We ran harmonic transition-state theory on RPBE//rev-vdW-DF2 on the reaction SiH2Cl2* → SiHCl2* + H* on Ni/Si-terminated NiSi(111) precovered with 2.6 Si per nm² (1.16 nm² cell) (remark: the reactant is unbound in this method, so this means little) and found that its log10 of the forward rate constant in s⁻¹ (200 °C) is 6.6, its log10 of the forward rate constant in s⁻¹ (300 °C) is 7.4 and its log10 of the forward rate constant in s⁻¹ (400 °C) is 8.0.

When c-[C(CH2CH3)(O)CHCHCHCHCH]* + O* → c-[C(CH2CH3)(O)CCHCHCHCH]* + OH* on Mo(321) is calculated with r²SCAN+rVV10//rev-vdW-DF2 (remark: not checked against measurements), the reaction energy (each species adsorbed separately) is 0.45 eV.

We ran HSE06 on a S dopant on an O site (SO) in m-HfO2 (charge -1, spin 1/2, on the O site with 3 Hf at a mean 2.08 Å, about C1 symmetry, nucleus: S with 3 Hf at 2.37 to 2.52 Å and 2 O at 2.66 to 2.70 Å, part of the defect, 2.39 Å from the atom with the most spin) (remark: the isotropic part lacks core polarization) and found that its isotropic ³³S hyperfine coupling a is -3.72 MHz and its axial ³³S hyperfine coupling b (A∥ = a + 2b) is -0.21 MHz.

We ran RPBE on Cu self-diffusion along the Σ9 (111)/(-1-15)[1-10] asymmetric tilt grain boundary in fcc Cu (remark: the same calculation in r2SCAN missed its lab check; may depend on the cell's width) and found that its activation energy in the easiest direction minus the bulk's is -0.79 eV.

When the reaction O-H* + HfCpCl3 → O-Hf(C5H5)Cl2* + HCl (HfCpCl3 = trichloro(cyclopentadienyl)hafnium) at a full inhibitor layer of acetic acid (bound by AcOH + OH* → C2H3O2* + H2O; 3.4 per nm²), less one molecule per cell, on a-SiO2 (4.1 OH/nm²) (1.45 nm² cell, gas at 10 Pa) is calculated with transition-state theory on ωB97M-V//r²SCAN+rVV10 (remark: not checked against measurements; one patch of a glass that a learned potential made; the slab has a lower form; with estimated vibrations), the log10 of the net rate per site in s⁻¹, ignoring competing reactions (150 °C) is 3.2, the log10 of the net rate per site in s⁻¹, ignoring competing reactions (250 °C) is 2.5 and the log10 of the net rate per site in s⁻¹, ignoring competing reactions (350 °C) is 2.0.

We ran harmonic transition-state theory on RPBE//rev-vdW-DF2 on the reaction CH4* → CH3* + H* on Al-terminated θ-CuAl2(001) precovered with 8.2 CH3 per nm² (1.46 nm² cell) (remark: the surface itself rearranges) and found that its log10 of the forward rate constant in s⁻¹ (200 °C) is -24.3, its log10 of the forward rate constant in s⁻¹ (300 °C) is -18.4, its log10 of the forward rate constant in s⁻¹ (400 °C) is -14.3 and its log10 of the reaction probability per collision from the gas (300 °C, if the layer doesn't block it) is -31.5.

When a defect pair of a Li dopant on a Zn site and a N dopant on an O site (LiZn–NO) in InGaZnO4 (space group P2/m) (Ga and Zn ordered in rows, charge +3, spin 1/2, on the O site with 2 Ga and 2 Zn at a mean 1.99 Å, about C1 symmetry, nucleus: In with 6 O at 2.08 to 2.24 Å, 3.05 Å from the atom with the most spin) is calculated with HSE06, the quadrupole coupling eQVzz/h of ¹¹⁵In is 155 MHz, the field-gradient asymmetry η is 0.64, the net spin on the atom (in its Voronoi cell) is 0.004 electrons, the net s spin on the atom (in its PAW sphere) is 0.001 electrons, the net p spin on the atom (in its PAW sphere) is 0.002 electrons and the net d spin on the atom (in its PAW sphere) is 0.002 electrons.

When the reaction MoO2Cl2 → MoO2Cl* + Cl* at a full inhibitor layer of butylphosphonic acid (bound by BuPO3H2 → PC4H10O3* + ½ H2; 5.7 per nm²), less one molecule per cell, on clean Ru(0001) (1.57 nm² cell, gas at 10 Pa) is calculated with transition-state theory on rev-vdW-DF2//r²SCAN+rVV10 (remark: not checked against measurements; from a constrained structure, not a true saddle; the reference layer relaxed to a lower form; with estimated vibrations), the Arrhenius activation energy of the reaction from the adsorbed state (400 °C) is 0.19 eV, the log10 of the rate constant of the reaction from the adsorbed state in s⁻¹ (400 °C) is 11.8, the log10 of the reverse rate constant in s⁻¹ (400 °C) is 13.1 and the log10 of the forward rate per site in s⁻¹, ignoring the reverse reaction (400 °C) is 4.2.

When Al(C2H5)3 adsorbed on Al/Sc-terminated Al3Sc(111) precovered with 6.9 Cl per nm² (1.16 nm² cell) is calculated with r²SCAN+rVV10//rev-vdW-DF2 (remark: the same calculation in rev-vdW-DF2 missed its lab check on clean surfaces), the adsorption energy (negative if bound) is -0.83 eV.

When a Ga atom (neighbours O at 1.78, 1.86, 1.90 and 1.91 Å; nearest metal Ga at 2.76 Å; 4.15 Å from the defect) at an O vacancy (charge +1; the missing O was bonded to 1 Ga and 3 Zn; nearest metals Zn at 1.9 Å, Zn at 1.9 Å, Ga at 2.0 Å, Zn at 2.1 Å and Zn at 3.7 Å) in amorphous ternary oxide containing gallium and zinc in a mole ratio of 1 to 1 is calculated with HSE06 on r²SCAN geometries (remark: a learned potential made the glass; this form is never the stable one in HSE06), the net s spin on the atom (in its PAW sphere) is 0.007 electrons, the net p spin on the atom (in its PAW sphere) is 0.007 electrons and the net d spin on the atom (in its PAW sphere) is 0.001 electrons.

When an O vacancy (VO) in hafnon (HfSiO4) (net spin 1 μB at charge +1 and 0 μB at charge 0) is calculated with DD-r²SCAN (remark: one charge is never the lowest (negative U)), the transition level above valence band (+1/0) is 3.94 eV and the transition level below conduction band (+1/0) is 4.65 eV.

We ran PBEsol on a single Mo adatom on Ir(110) (remark: the same calculation in r2SCAN+rVV10 missed its lab check on metal adatoms) and found that its adsorption energy from the free atom (negative if bound) is -6.976 eV.

When wurtzite GaN with B on 4.17% of the cation sites ((0001) film at -2% biaxial strain, one quasi-random Ga46B2N48 cell) is calculated with r²SCAN+rVV10 (remark: not checked against measurements), the static permittivity perpendicular to c (at fixed strain) is 9.13 and the static permittivity along c (at fixed strain) is 10.45.

When the reaction B-C + H2 → B-H + H-C of one molecule with one B-C bond in amorphous SiBCN containing 8 atomic percent hydrogen (modeled as Si28B24N54C8H10) (at one 1.61 Å bond picked as typical, with the attacked B bonded to 2 N and 1 C, and the leaving C to 1 B and 3 Si at angles of 102°, 110° and 132° to the bond) is calculated with PBE0-D3(BJ) on r²SCAN+rVV10 geometries (remark: the same calculation in r2SCAN+rVV10 missed its lab check on reaction energies; the glass is a bond-switching model; this glass's gap and easiest reactions may be those of defects), the reaction energy (from the free gas and the empty glass, negative if favourable) is 0.16 eV.

When an isolated pair of neutral Li and Os atoms (lowest electronic state found, relative to the separate atoms) is calculated with scalar-relativistic PBE0 (remark: not checked against measurements; lacks spin-orbit coupling, which matters here), the interaction energy (1.3 Å apart) is 6.904 eV, the interaction energy (1.4 Å apart) is 4.219 eV, the interaction energy (1.5 Å apart) is 2.422 eV, the interaction energy (1.6 Å apart) is 1.146 eV, the interaction energy (1.8 Å apart) is -0.501 eV and the interaction energy (2 Å apart) is -1.347 eV.

When the reaction Mo(CO)6 → MoC6O6(NH2)* (in which the surface's Si-N bond parts, with what it took from the surface in brackets) at a full inhibitor layer of butyltrihydroxysilane (bound by Si(nBu)(OH)3 + NH2* → SiC4H11O3* + NH3; 3.4 per nm²), less one molecule per cell, on a-Si3N4 surface bearing 4.3 NH2 groups and 4.3 NH groups per nm² (1.16 nm² cell, gas at 10 Pa) is calculated with transition-state theory on rev-vdW-DF2//r²SCAN+rVV10 (remark: not checked against measurements; its edge-sharing tetrahedra may be unusually reactive; one patch of a glass that a learned potential made; the reference layer relaxed to a lower form; the slab has a lower form; with estimated vibrations), the log10 of the rate constant of the reaction from the adsorbed state in s⁻¹ (250 °C) is -8.3.

When a Si atom (bonded to 1 O at 1.66 Å and 3 Si at 2.35 to 2.38 Å; 0.9 Å into the Si from the interface) in a stack of SiO2-covered Si(111) (model #2) is calculated with PBEsol ΔSCF on HSE06 geometries (remark: atoms' shifts narrowly missed their lab check; one small model of the interface; the frozen core made Si's shifts 12% too large in test molecules), the core-level Si 2p binding-energy shift (relative to the mean line inside the Si) is 0.83 eV, the initial-state part of the Si 2p shift (relative to the mean line inside the Si) is 0.50 eV and the final-state (screening) part of the Si 2p shift (relative to the mean line inside the Si) is 0.33 eV.

When an isolated pair of neutral Pd and In atoms (lowest electronic state found, head-on collision, by centre-of-mass energy) is calculated with scalar-relativistic Hartree-Fock (remark: not checked against measurements), the distance of closest approach (at 1 eV) is 2.077 Å, the distance of closest approach (at 3 eV) is 1.956 Å, the distance of closest approach (at 10 eV) is 1.736 Å, the distance of closest approach (at 30 eV) is 1.502 Å, the distance of closest approach (at 100 eV) is 1.222 Å and the distance of closest approach (at 300 eV) is 0.961 Å.

We ran r²SCAN+rVV10 on wurtzite-type Ga0.67Sc0.33N in bulk form (ordered alloy with zigzag chains of the rarer cation, stress-free) (remark: not checked against measurements) and found that its spontaneous polarization normal to (0001) (counted from the layered hexagonal structure) is 114.9 μC/cm².

When Sn-doped In2O3 (Ia-3, 6.25% of In sites substituted, 1.9×10²¹ cm⁻³) (periodic array of neutral dopants, site beside 6 O, at the undoped r2SCAN lattice, site symmetry -3) is calculated with r²SCAN (remark: not checked against measurements; another form is close in energy, and other methods may prefer it), the mean nearest-neighbor distance of Sn is 2.097 Å, the displacement of Sn from the lattice site is 0.00 Å, the mean nearest-neighbor distance of the replaced atom in the undoped host is 2.183 Å, the mean linear lattice strain if the cell were freed is 0.200 %, the linear lattice strain per dopant density is 1.05 Å³ and the calculated change in the band gap from the dopants' lattice strain alone is -0.034 eV.

We ran ωB97M-V//ωB97X-D3(BJ) on the post-reaction complex in the gas-phase reaction of MoOF4 with SiH(OSiH3)3 to give MoH(O)F3 and SiF(OSiH3)3 (singlet; second reactant: a molecular model of a hydride; surface modeled: silica) (remark: not checked against measurements) and found that its enthalpy at 298 K relative to the separated reactants is -88.6 kJ/mol.

When SiH3Cl adsorbed on amorphous Al2O3 with 7.2 OH per nm² (1.11 nm² cell) is calculated with r²SCAN+rVV10 (remark: not checked against measurements; includes a surface proton's move; one patch of a glass that a learned potential made; the slab has a lower form), the molecular adsorption energy (negative if bound) is -1.06 eV.

We ran PBEsol on HSE06 geometries on N on O's site in beta-Ga2O3 (space group C2/m) (charge +2, spin 1/2, on the O site with 3 Ga at a mean 1.91 Å, about C1 symmetry, nucleus: Ga with 5 O at 1.92 to 2.09 Å and 1 N at 2.10 Å, 2.1 Å from the atom with the most spin) (remark: the isotropic part lacks core polarization) and found that its isotropic ⁶⁹Ga hyperfine coupling a is -46.9 MHz and its axial ⁶⁹Ga hyperfine coupling b (A∥ = a + 2b) is 2.06 MHz.

We ran scalar-relativistic LDA on an isolated pair of neutral Os and Au atoms (lowest electronic state found, classical scattering by the repulsive part of the potential, by centre-of-mass energy) (remark: not checked against measurements) and found that its momentum-transfer cross section (at 100 eV) is 5.47 Å², its momentum-transfer cross section (at 300 eV) is 3.71 Å², its momentum-transfer cross section (at 1000 eV) is 2.25 Å² and its momentum-transfer cross section (at 3000 eV) is 1.33 Å².

We ran HSE06 on V_N near the Si3N4/Al0.25Ga0.75N interface on the polar faces of Al0.25Ga0.75N (3.3 Å into the Al0.25Ga0.75N from interface 2, the N face, (000-1), of Al0.25Ga0.75N against Si3N4, at a site bonded to 1 Al + 3 Ga) (remark: one site in one model) and found that its net spin moment (charge state 0) is 1 μB, its shortest distance across the vacancy, Al-Ga (charge state 0) is 2.93 Å and its largest Hirshfeld spin of one atom, on Al (charge state 0) is 0.16 μB.

When CaSi (space group Cmcm) (0.2 at.% excess Ca) is calculated with r²SCAN + transition-state theory with r²SCAN vibrations (remark: this method missed its lab check on diffusion in compounds; uses lower magnetic states in which it wasn't relaxed; a lower path may exist), the Arrhenius activation energy at 300 °C of the net-transport (not tracer) diffusivity of whole formula units (along c) is 1.46 eV, the log10 of the net-transport (not tracer) diffusivity of whole formula units in cm²/s at 100 °C (along c) is -27.3, the log10 of the net-transport (not tracer) diffusivity of whole formula units in cm²/s at 300 °C (along c) is -19.6, the log10 of the net-transport (not tracer) diffusivity of whole formula units in cm²/s at 400 °C (along c) is -17.8, the prefactor of the net-transport (not tracer) diffusivity of whole formula units (along c) is 2e-07 cm²/s and the activation volume of the net-transport (not tracer) diffusivity of whole formula units (along c) is -0.77 atomic volumes.

We ran transition-state theory on ωB97M-V//PBE0-D3(BJ) on the gas-phase reaction SiMe3(NHtBu) → SiMe3(NH2) + Me2C=CH2 (remark: not checked against measurements) and found that its log10 of the high-pressure rate constant in s⁻¹ (200 °C) is -19.3, its log10 of the high-pressure rate constant in s⁻¹ (300 °C) is -13.6 and its log10 of the high-pressure rate constant in s⁻¹ (400 °C) is -9.6.

When Si3H8(ads) on the mixed Si–Ti termination of C54-TiSi2(131) (unit cell edges a < b < c) is calculated with rev-vdW-DF2 (remark: this method missed its lab check), the adsorption energy (negative if bound) is -2.23 eV and the formation energy (against SiH4(g) and H2(g)) is -2.07 eV.

When Ta in place of one Nb atom in the top plane of the Nb(110) surface is calculated with rev-vdW-DF2, the height of Ta above the clean surface's top atoms is -0.02 Å, the displacement of Ta from the lattice site is 0.02 Å, the distance from Ta to the nearest Nb is 2.78 Å, the Bader charge of Ta is -0.17 e and the largest displacement of a host atom is 0.03 Å.

We ran B2GP-PLYP-D3(BJ)//ωB97X-D3(BJ) on the gas-phase dissociative ionization e⁻ + AlMe2Cl → AlMe2⁺ + Cl + 2 e⁻ (remark: not checked against measurements) and found that its thermochemical threshold energy at 0 K is 11.33 eV.

When the Al adatom on the Al/Ru-terminated (112) surface of Os2Al3-type Ru2Al3 (ideal cut, lowest-energy termination) is calculated with RPBE + transition-state theory with r²SCAN vibrations (remark: the same calculation in r2SCAN missed its lab check on pure metals' adatoms; this ideal face wouldn't be stable in equilibrium; uses lower magnetic states in which it wasn't relaxed), the log10 of the defect's own diffusion coefficient in cm²/s at 300 °C (along [-110]) is -8.4.

We ran CCSD(T)//ωB97X-D3(BJ) on the gas-phase ion-pair formation e⁻ + AsO(OH)2 → As(OH)2⁺ + O⁻ + e⁻ (remark: not checked against measurements) and found that its thermochemical threshold energy at 0 K is 9.72 eV.